Computed values

| crystal | symmetry | method | bipolar splitting [eV] |
|---|---|---|---|
| K2 Mn1 O7 V2 | P4̄2₁m, tetragonal | r²SCAN+U | 0.00 |
| As2 Cu5 O10 | P1̄, triclinic | r²SCAN+U+rVV10 | 0.00 |